First-principles data

With r2SCAN+rVV10 on rev-vdW-DF2 geometries, we obtain for an ordered monolayer of the thiol C11H24OS (R-SH → RS* + ½ H2, R = 11-hydroxyundecyl) on bare Cu(100) substrate (coverage 5.26 molecules nm⁻², 2 per surface cell) (remark: not checked against measurements; without the metal adatoms that real thiolates bind) a ΔE_rxn per molecule (vs uncoated surface + gas, negative if favourable) of -2.66 eV.